First-principles data

RPBE//r2SCAN+rVV10 predicts that the reaction HCOOH → O2CH* + H* (by O-H scission) on bare Ru(0001) (1.01 nm² cell) (remark: not checked against measurements) has a reaction energy (from the separated reactants to the adsorbed products) of -0.92 eV. r2SCAN+rVV10 gives the reaction [C5H14NSi]* + InMe3 → Me* + [C5H14NSi]InMe2* (InMe3 = trimethylindium) at a full inhibitor layer of (dimethylamino)trimethylsilane (bound by SiMe3(NMe2) → SiC5H14N* + ½ H2; 2.0 per nm²) on Mo(110) (clean surface) (1.54 nm² cell) (remark: not checked against measurements) a reaction energy (from the separated reactants to the adsorbed products) of 0.17 eV.